Simulation summary

Formula & Symmetry & Theory & Remark & Result \\
\hline
MgSnGeO5 & C2/c & r2SCAN + spin-orbit coupling & - & hole-band spin splitting 0.00 meV; linear spin-splitting coefficient for holes 0.00 eV Å; conduction-band spin splitting 0.00 meV; spin-splitting parameter α of the conduction band 0.00 eV Å \\
Rh$_{2}$TiHf & P4/mmm & r2SCAN & - & mean Bader atomic volume of hafnium 13.9 Å³; mean Bader atomic volume of titanium 9.2 Å³; mean Bader atomic volume of rhodium 20.2 Å³ \\
Al$_{4}$Au$_{3}$NiLa$_{2}$ & P$\bar{4}$m2 & r2SCAN & - & CIELAB lightness L* 76; a* coordinate in CIELAB color space -1; CIELAB b* -1; CIELAB chroma C* 1 \\
RhCd$_{6}$O$_{8}$ & Fm$\bar{3}$m & r2SCAN & - & magnetization 0.058 T; P(E$_{F}$) -95 % \\
LaYS2 & R3m & r2SCAN & - & real part of the dielectric function at 633 nm -4.2; optical dielectric constant (imaginary part, 633 nm) 4.1 \\
C$_{13}$H$_{16}$AgBrN$_{2}$ & P$\bar{1}$ & r2SCAN+rVV10 & - & bulk/shear modulus ratio 2.36; longitudinal wave velocity 2.88 km s⁻¹; sound velocity v$_{T}$ (shear mode) 1.50 km s⁻¹; mean acoustic wave velocity 1.67 km s⁻¹; characteristic Debye temperature Θ 230 K; κ$_{ph}$,min 0.70 W m⁻¹ K⁻¹ \\
Ni$_{5}$BaSb$_{2}$ & Immm & r2SCAN & - & Sb 5p orbital occupancy per atom 3.9; antimony 5p band centre (filled states only, Fermi level at zero) -3.77 eV \\
Bi2MgO5 & Cmcm & r2SCAN & - & position of the reflectivity dip 600 nm; dip reflectivity R$_{dip}$ 9 % \\
IrSc$_{3}$Ge$_{3}$ & Cmcm & r2SCAN & - & resistivity–mean free path product along the worst axis 26.0 ×10⁻¹⁶ Ω m² \\
La12Y3Sc & P4/mmm & r2SCAN & - & magnetic moment per atom 0.0 Bohr magnetons per atom \\
ErTbTl$_{2}$Se$_{4}$ & P2/m & HSE06 & 4f levels left out & calculated E$_{gap}$ 1.7 eV \\
Y2Mg3Ru2 & C2/m & r2SCAN & - & second-order elastic constant C$_{44}$ 26.9 GPa; second-order elastic constant C$_{55}$ 28.0 GPa; second-order elastic constant C$_{66}$ 33.0 GPa; second-order elastic constant C$_{15}$ -1.9 GPa; second-order elastic constant C$_{25}$ -0.7 GPa; second-order elastic constant C$_{35}$ -10.3 GPa \\
Ti$_{2}$TeSe$_{3}$ & Pm & r2SCAN+rVV10 & - & mean atoms-in-molecules (AIM) charge on Ti 1.64 e; mean atoms-in-molecules (AIM) charge on Te -0.61 e; mean atoms-in-molecules (AIM) charge on Se -0.89 e \\
KSbB2O6 & Cc & r2SCAN & - & B$_{0}$ 62 GPa \\
CaSr$_{2}$SbO$_{6}$ & C2/m & r2SCAN & - & mean atoms-in-molecules (AIM) charge on Sr 1.64 e; mean atoms-in-molecules (AIM) charge on Ca 1.57 e; mean atoms-in-molecules (AIM) charge on Sb 3.06 e; mean atoms-in-molecules (AIM) charge on O -1.32 e \\
Mn2CoSi & Pmmm & r2SCAN & - & d ln μ/d ln V of the magnetic moment μ 1.51; bulk modulus under hydrostatic loading 129 GPa \\
C$_{5}$H$_{7}$ClN$_{2}$NiO$_{4}$ & Pna2$_{1}$ & r2SCAN+rVV10 & - & magnitude of e²qQ/h at the Cl site 13.4 MHz; highest zero-field quadrupole resonance frequency of the Cl nuclei 6.72 MHz \\
RbHg2VBr8 & P-1 & r2SCAN+rVV10 & - & volume per atom 32 Å^3/atom \\
Al$_{2}$Pt$_{2}$Rh & Cmmm & r2SCAN & - & volume per atom 14 Å^3/atom \\
Al$_{4}$Cu$_{3}$Fe & P4/mmm & r2SCAN & - & B$_{0}$ 136 GPa \\
VF4 & Pmna & r2SCAN+U+rVV10 & - & DOS effective mass m*$_{DOS}$ (holes) 18 m₀; valence-band effective DOS at 300 K 1.9e+21 cm⁻³; E(VB) − E(VB−1) in the spin channel of the valence-band maximum 2.17 eV \\
CuMg$_{2}$Ca$_{2}$P$_{3}$ & P6$_{3}$/mmc & r2SCAN & - & energy offset between the first and second valence bands 0.00 eV \\
Ta$_{2}$NiCa$_{2}$O$_{8}$ & C2/c & r2SCAN+U & - & EFG V$_{zz}$ (Ca) 4.51 ×10²¹ V/m²; EFG asymmetry (Ca) 0.75; magnitude of e²qQ/h at the Ca site 4.45 MHz; highest zero-field quadrupole resonance frequency of the Ca nuclei 0.896 MHz; EFG V$_{zz}$ (Ni) -3.00 ×10²¹ V/m²; EFG asymmetry (Ni) 0.01 \\
ZnAgLa$_{4}$ & P4/mmm & r2SCAN & - & calculated E$_{gap}$ 0.0 eV \\